Computed values

When a 6-atom Ni cluster on bare β-Si₃N₄(0001) (lowest-energy geometry found, no chemical reaction with the support) is calculated with HSE06+D3(BJ)//r2SCAN+rVV10 (remark: the same calculation in r2SCAN+rVV10 missed its lab check; the program warned about an electronic state; the surface is metastable, as it has a lower form), the binding energy per atom against isolated adatoms (positive if bound) is -0.04 eV, the binding energy per atom against free atoms (positive if bound) is 3.92 eV and the energy to split into adsorbed clusters of 4 and 2 atoms is -0.66 eV.

We ran HSE06+D3(BJ)//r2SCAN+rVV10 on a 6-atom Au cluster on monolayer WSe2 (lowest form found, unreacted with the surface) (remark: the same calculation in r2SCAN+rVV10 missed its lab check; the flat form isn't level) and found that its binding energy per atom against isolated adatoms (positive if bound) is 1.40 eV, its binding energy per atom against free atoms (positive if bound) is 2.35 eV and its energy to split into adsorbed clusters of 4 and 2 atoms is 1.91 eV.

We ran rev-vdW-DF2 on a cluster of 2 ruthenium atoms on a bare (101̄0)-oriented wurtzite ZnO substrate (lowest-energy geometry found, no chemical reaction with the support) (remark: the same calculation in r2SCAN+rVV10 missed its lab check; rests on an intact structure that is metastable against reacting with the surface) and found that its binding energy per atom against isolated adatoms (positive if bound) is 1.48 eV, its energy to detach one atom as an isolated adatom is 2.97 eV, its energy per atom relative to the bulk metal is 3.30 eV and its binding energy per atom against free atoms (positive if bound) is 3.86 eV.

When a 6-atom Sn cluster on bare β-Mo₂N(001) (lowest-energy geometry found, no chemical reaction with the support) is calculated with RPBE (remark: the same calculation in r2SCAN+rVV10 missed its lab check), the binding energy per atom against isolated adatoms (positive if bound) is -0.14 eV, the energy to detach one atom as an isolated adatom is -0.49 eV, the binding energy per atom against free atoms (positive if bound) is 3.37 eV, the energy to split into adsorbed clusters of 4 and 2 atoms is 0.00 eV and the energy to split into adsorbed clusters of 3 and 3 atoms is -0.18 eV.